Calculated properties

When the reaction P (adatom) + As (top layer) → P (top layer) + As (adatom) (incorporation of an adatom) on clean GaAs(110) (1.35 nm² cell) is calculated with r2SCAN+rVV10, the d_avg(P–host) for the P adatom's bonds is 2.29 Å and the average P–host bond length for P in the top layer is 2.34 Å.
When a neutral P atom on Si's site in clean Si(001)-(2×1) with its surface layer replaced by Ge (periodic surface cell, 2.36 nm²) is calculated with r2SCAN+rVV10, the mean length of the P atom's bonds to the host (in the ninth atomic layer) is 2.34 Å.